Computed values

Compound  Space group  System  Method  Mean electron mass [m_e]
LaSn2BiO6  R-3  on the lattice of LaSn2TaO6  LAK  0.87
ordered PtS1.6Se0.4  P-3m1, #164  -  DFT-LDA  0.26